Calculated properties

* reaction cyclo[CCCHCHCH]* → CHCHCHCC* on Ni/Si-terminated NiSi(111) precovered with 13.0 Si per nm², 1.16 nm² surface supercell: rev-vdW-DF2 (remark: not checked against measurements) ΔE_rxn (species adsorbed separately) 1.07 eV
* bare (0001)-oriented β-Si3N4 surface, O atom (bonded to O, and to Si of the surface) of intact adsorbed O2, coverage 0.67 × 10¹⁴ cm⁻²: HSE06 ΔSCF on r²SCAN+rVV10 geometries (remark: not checked against measurements; the surface is metastable, as it has a lower form; at best metastable, as a reacted form is lower; less sure, as electrons probably drifted into a level that the hole pulls down) O 1s BE shift from O with 2 bonded H neighbors in H2O vapor -2.60 eV
* bare TiN(100) vs. amorphous SiO2 (4.1 OH nm⁻²), initial uptake of trimethylindium with no inhibitor, partial pressure of the precursor: 10 Pa: transition-state theory on rev-vdW-DF2//r²SCAN+rVV10 (no better than guessing on published processes) (remark: this method missed its lab check on sticking probabilities; first steps on ideal surfaces, not a film's selectivity; one patch of a glass that a learned potential made; the limits are for a further step that takes 1 s or no time; the slab has a lower form; this approach missed its lab check on selectivity) lower limit of log10 of the uptake rate on TiN(100) over that on SiO2 at 150 °C -9.2, lower limit of log10 of the uptake rate on TiN(100) over that on SiO2 at 250 °C -10.4, lower limit of log10 of the uptake rate on TiN(100) over that on SiO2 at 350 °C -9.6, upper-bound log10 uptake-rate ratio TiN(100)/SiO2 at 150 °C -0.3, upper-bound log10 uptake-rate ratio TiN(100)/SiO2 at 250 °C -0.6, upper-bound log10 uptake-rate ratio TiN(100)/SiO2 at 350 °C -0.5
* cyclo-C(CHCH)CCHCHCHCH_ads at the Mo(321) surface: rev-vdW-DF2 (remark: this method missed its lab check) formation energy w.r.t. CH4(g) + H2(g) 6.08 eV
* In-Zn-O in the amorphous phase (In:Zn at. ratio 1:1), O atom (bonded to 4 In; 3.98 Å from the defect) at interstitial H (charge +1; as a hydroxyl; nearest metals Zn at 2.3 Å, Zn at 2.5 Å, In at 2.6 Å, Zn at 2.9 Å and In at 2.9 Å): HSE06 on r²SCAN geometries (remark: such values missed their lab check; a learned potential made the glass; the sign means little, as η is near 1) ¹⁷O NMR quadrupolar coupling parameter C_Q -2.66 MHz
* one Pb atom on suspended single-layer 1H-WS2 with two adjacent S2 double vacancies, each an empty column, adatom binding site, substrate supercell of 77 atoms: r²SCAN+rVV10 top filled electronic level, measured from the vacuum level on the side where the atom sits -5.43 eV, lowest unoccupied level relative to vacuum on the atom side -4.76 eV
* Zr [P63/mmc], vacancy-mediated migration of Co, on the Zr sublattice, in a pair with one Zr vacancy: optB86b-vdW on r²SCAN geometries (remark: the same calculation in r2SCAN missed its lab check on differences between solutes; a lower path may be missing) activation energy of diffusion with equilibrium vacancies 2.72 eV, activation energy of diffusion at a fixed vacancy concentration 0.55 eV
* [Al(C2H4NO2)2(H2O)2]+ in aqueous media, octahedral, singlet, ligand bound by 2 amine N and 2 carboxyl O; ligand, in any protonation state: glycinate: B3LYP-D4/C-PCM with no outer waters Al–O_carboxyl bond distance 1.850 Å, d(Al–N_amine) 2.028 Å, Al–O(H2O) bond length 1.957 Å